Computed values

ZnO, N incorporated on the O sublattice (N_O), charge +2, spin 1/2, about Cs symmetry, nucleus: Zn with 4 O at 1.97 to 1.99 Å, 5.01 Å from the atom with the most spin, mean of 2 alike
functional: HSE06
remark: this charge is never the stable one
C_Q(⁶⁷Zn): 3.14 MHz
quadrupole asymmetry parameter: 0.65
local spin population from Voronoi analysis: 0.001 electrons

interstitial hydrogen in amorphous indium gallium oxide (In:Ga = 3:1), number of atoms: 180, sample index: 6, Fermi level: CBM, reference: ½H2
functional: HSE06 (relaxed in HSE06)
remark: a learned potential made the glass; the activation energy is too high, to judge by measurements
E_f + E_m (lowest formation energy, long-range migration barrier), q = +1: 0.00 eV